DFT results

[AM05] Ca2CrAs3 (P-1, No. 2): average DOS within approximately ±0.4 eV of the Fermi level = 0.500 states/eV per atom
[PET-OMat-S (machine-learned potential)] ScB3N4 (Amm2, No. 38), Imm2 order: cell volume per atom = 8.2 A^3/atom
[r2SCAN+D3(BJ)] HfVPt2Se8 (P2/m, No. 10), spins alternating (100) planes: theoretical bandgap = 0.00 eV
[DFT-LDA] Y3RhPd2Ga3 (P-62m, No. 189): average DOS within approximately ±0.2 eV of the Fermi level = 0.707 states/eV per atom